Calculated properties

[r²SCAN+rVV10] M-phase (P21/c) Hf₀.₅Zr₀.₅O₂ (1̄01) film with 3 layers of metal ions and vacuum on both sides, interleaved Hf and Zr atomic planes, adsorbate-free (remark: not checked against measurements; the film left that phase as it relaxed, and what it became depends on the search): mean d(M–O_2c) at the surface = 2.00 angstrom, average Bader charge of surface O_2c = -1.27 e, mean d(M–O_3c) at the surface = 2.11 angstrom, average Bader charge of surface O_3c = -1.29 e
[r²SCAN+rVV10] free-standing rhombohedral (R3) HfO₂(111) slab with 5 cation layers, indexed on a 5.1 × 5.1 × 5.1 Å cell, in-plane lattice relaxed, with areas as cut, bare, faces named by its polarization as cut (remark: not checked against measurements; the film left that phase as it relaxed, and what it became depends on the search): ⟨dM–O⟩ for μ_2-O at the negative polar surface = 1.98 angstrom, Bader charge averaged over O atoms bound to 2 cations on the face with negative polarization charge = -1.25 e, ⟨dM–O⟩ for μ_3-O at the negative polar surface = 2.12 angstrom, Bader charge averaged over O atoms bound to 3 cations on the face with negative polarization charge = -1.33 e, ⟨dM–O⟩ for μ_4-O at the negative polar surface = 2.18 angstrom, Bader charge averaged over O atoms bound to 4 cations on the face with negative polarization charge = -1.33 e
[r²SCAN+rVV10] free-standing ZrO₂ slab (parent phase: non-polar orthorhombic Pbcn, orientation: (111), cation layers: 5), top and bottom surfaces each with 2 H₂O added per 48 Å², Miller indices of the 5.0 × 5.6 × 5.2 Å cell (remark: not checked against measurements; the Pbcn crystal isn't quite a minimum; it may have no barrier to the lower form; only metastable): mean d(M–O_2c) at the surface = 2.00 angstrom, average Bader charge of surface O_2c = -1.29 e, mean d(M–O_3c) at the surface = 2.13 angstrom, average Bader charge of surface O_3c = -1.36 e, mean cation–OH bond distance for 1-fold coordinated OH at the surface = 2.02 angstrom, net Bader charge averaged over surface OH units each bonded to 1 metal ion = -0.67 e